DFT results

With transition-state theory on rev-vdW-DF2//r2SCAN+rVV10, we obtain for the reaction [C4H11O3P]* + Mo(cht)(CO)3 → [C4H11O3P]Mo(cht)(CO)2* + CO (Mo(cht)(CO)3 = tricarbonyl(cycloheptatriene)molybdenum) at a full inhibitor layer of butylphosphonic acid (bound by BuPO3H2 → PC4H10O3* + ½ H2; 5.4 per nm²) on clean tungsten (110) surface (1.48 nm² cell, gas at 10 Pa) (remark: not checked against measurements; from a constrained structure, not a true saddle; the final products' energy is unknown; with estimated vibrations) a log10 of the net turnover frequency in s⁻¹ at 150 °C, neglecting competing reactions of -73.6, a log10 of the net turnover frequency in s⁻¹ at 250 °C, neglecting competing reactions of -60.4 and a log10 of the net turnover frequency in s⁻¹ at 350 °C, neglecting competing reactions of -51.4.